{"formula": "NbMoSi4C6", "sg": "P3m1", "xc": "TM", "density of states within about 0.4 eV of the Fermi level [states/eV per atom]": 0.341, "spin polarisation near the Fermi level [%]": 0.55, "largest spin moment on one atom [μB]": 0.244}
{"formula": "Hf3ZrS2", "sg": "P-3m1", "xc": "optB88-vdW", "density of states within about 0.4 eV of the Fermi level [states/eV per atom]": 0.354}